At the ωB97X-D3(BJ) level, the product complex of the gas-phase silylation IrCl3 + SiH2Cl2 → Ir(SiHCl2)Cl2 + HCl (triplet) shows an interatomic distance R(Ir-Cl) for the bond cleaved during the reaction of 2.64 Å, a Mayer bond order (MBO) of the Ir–Cl bond cleaved during the reaction of 0.32, an interatomic distance R(H-Si) for the bond cleaved during the reaction of 3.09 Å, a Mayer bond order (MBO) of the H–Si bond cleaved during the reaction of 0.00, a separation of the iridium and silicon atoms between which the reaction forms a bond of 2.26 Å and a Mayer bond index of the Ir-Si bond that the reaction creates of 1.10.
At the ωB97X-D3(BJ) level, the first-order saddle point on the gas-phase ligand-exchange pathway from IrCl3 + SiH(CH3)3 to IrHCl2 + SiCl(CH3)3 (triplet path, step 2 of 2) shows an interatomic distance R(Ir-Cl) for the bond cleaved during the reaction of 2.36 Å, a Mayer bond order (MBO) of the Ir–Cl bond cleaved during the reaction of 0.57, an interatomic distance R(Si-H) for the bond cleaved during the reaction of 2.74 Å, a Mayer bond order (MBO) of the Si–H bond cleaved during the reaction of 0.04, a separation of the iridium and hydrogen atoms between which the reaction forms a bond of 1.54 Å and a Mayer bond index of the Ir-H bond that the reaction creates of 0.91.